Simulation summary

| compound | symmetry | case | functional | remark | electron band mass [m_e] |
|---|---|---|---|---|---|
| YAlGeO₅ | Pbam | strained +2.25% in shear between [100] and [001] | r2SCAN meta-GGA | - | 0.49 |
| Pb₂La₂ZnW₂O₁₂ | R3̄ | - | OFR2 | doubtful | 2.15 |
| NaMgBiI₆ | P312 | - | r2SCAN meta-GGA | doubtful | 0.91 |
| La4Ti3O12 | R-3 | +5.4% shear strain between [11-20] and [1-100] | r2SCAN meta-GGA | - | 1.56 |